First-principles data

When LiC$_{2}$N$_{3}$ (Cmcm, #63) is calculated with MACE-MPA-0+D3(BJ) (machine-learned potential), the lowest optical phonon at the zone centre (negative if imaginary) is 46.29 cm⁻¹.

When Rh$_{3}$V$_{2}$Mg (P4/mmm, #123) is calculated with DFT (r2SCAN), the resistivity times mean free path, ρλ (mean over directions) is 9.696 10⁻¹⁶ Ω m², the resistivity times mean free path, ρλ (in the basal plane) is 9.881 10⁻¹⁶ Ω m² and the resistivity times mean free path, ρλ (along c) is 9.347 10⁻¹⁶ Ω m².

When NaInSnF6 (P312) is calculated with DFT (LDA), the formation energy is -2.59 eV per atom.

When GaIn$_{2}$SbAs$_{2}$ (I-4m2, #119) is calculated with PET-MAD-S 1.6 (machine-learned potential), the volume is 28.5 Å³ per atom.

When Ta$_{4}$Sr$_{2}$Pb$_{3}$Ba$_{3}$O$_{18}$ (P-6, #174) is calculated with SevenNet-0 (machine-learned potential), the transverse speed of sound in a polycrystal is 1.353 km/s and the elastic Debye temperature is 178.4 K.

When Rb2SrSnS4 (I-42m) is calculated with PBEsol+D3 (remark: without LO-TO splitting), the highest zone-center phonon frequency is 325 cm⁻¹.

When SnTlBr$_{3}$ (R-3, #148) (in the TlSnCl$_{3}$ lattice) is calculated with r2SCAN+rVV10 (remark: without LO-TO splitting), the highest zone-center phonon frequency is 168 cm⁻¹.

We ran hybrid DFT (HSE06) on BaCuF4 (P4/mbm) and found that its formation energy is -2.96 eV per atom.

When HgZn$_{2}$Se$_{3}$ (I2$_{1}$2$_{1}$2$_{1}$, #24) is calculated with hybrid DFT (HSE06), the formation energy is -0.52 eV per atom.

We ran hybrid DFT (HSE06) on IrKS$_{2}$ (R3m, #160) (+3% uniaxial deformation along [0001]) and found that its mean transverse strain is -0.464 %.

We ran MS-PBEl on Ga$_{2}$InPtLa (F222, #22) and found that its volume is 20.7 Å³ per atom.

When In$_{3}$Pd$_{2}$ (P-3m1, #164) is calculated with DFT (r2SCAN), the volume is 20.0 Å³ per atom.